DFT results

Formula & Symmetry & Theory & CIE 1976 lightness & a* (CIELAB colour) & Color parameter b* & C* (CIELAB color) \\
\hline
Nb$_{4}$NiBi$_{2}$ & I4/mcm, No. 140 & DFT-r2SCAN & 78 & 2 & 2 & 3 \\
La$_{3}$Au$_{2}$Zn$_{4}$ & C2/m, No. 12 & DFT-r2SCAN & 84 & -2 & 11 & 11 \\
BaInSi & P6$_{3}$/mmc, No. 194 & DFT-r2SCAN & 71 & 2 & 0.00 & 2 \\
Y3Ge5 & P-62c & DFT-r2SCAN & 81 & -3 & 4 & 5 \\
LaIr2SnGe & P4/nmm & DFT-r2SCAN & 74 & 5 & 2 & 5 \\
Pd9PtIn2 & P4/mmm & DFT-r2SCAN & 83 & 1 & 3 & 3 \\
Zr$_{2}$Cu$_{3}$AuAl$_{2}$ & P3m1, No. 156 & DFT-r2SCAN & 76 & 0.00 & 0.00 & 1 \\
Ag$_{4}$SF$_{3}$ & P2/c, No. 13 & DFT-r2SCAN & 47 & 0.00 & -2 & 2 \\
Au$_{4}$GaSn & C2/m, No. 12 & DFT-r2SCAN & 86 & -1 & 1 & 1 \\
MgRh$_{2}$Ir & Cmmm, No. 65 & DFT-r2SCAN & 89 & -2 & 6 & 6 \\
VW8Mo4 & R-3m & DFT-r2SCAN & 80 & 2 & 2 & 3 \\
SrMg11Pd & C2/m & DFT-r2SCAN & 91 & 0.00 & 0.00 & 1 \\
Sc$_{2}$Pd & Fd-3m, No. 227 & DFT-r2SCAN & 77 & -2 & 3 & 4 \\
ordered Hf$_{0.25}$Ti$_{0.75}$N & Cmmm, No. 65 & DFT-r2SCAN & 89 & -7 & 45 & 45 \\
Y$_{3}$Cu$_{4}$Sn$_{2}$Si$_{2}$ & Immm, No. 71 & DFT-r2SCAN & 75 & 2 & 0.00 & 2 \\
MgGeP & P-3m1, No. 164 & DFT-r2SCAN & 60 & -3 & -6 & 6 \\
LaMgZn$_{2}$Si$_{2}$ & P-3m1, No. 164 & DFT-r2SCAN & 77 & 4 & -2 & 5 \\
La2YBi3 & Immm & r²SCAN+rVV10 & 69 & 0.00 & -1 & 1 \\
Zr5N2 & C2/c & DFT-r2SCAN & 74 & 2 & 2 & 3 \\
Mg$_{2}$Rh$_{5}$AgB$_{2}$ & P4/mbm, No. 127 & DFT-r2SCAN & 79 & -1 & 5 & 5 \\
Pd$_{2}$PtAg$_{5}$ & Immm, No. 71 & DFT-r2SCAN & 80 & 2 & 3 & 3 \\
Pd$_{4}$SiP & Pnma, No. 62 & DFT-r2SCAN & 77 & 0.00 & 1 & 1 \\
Zr$_{3}$NiPtAuZn$_{3}$ & P-6, No. 174 & DFT-r2SCAN & 81 & -1 & 3 & 3 \\
La$_{2}$Ir$_{2}$Pt$_{2}$P$_{3}$ & I-4m2, No. 119 & DFT-r2SCAN & 70 & 2 & -4 & 4 \\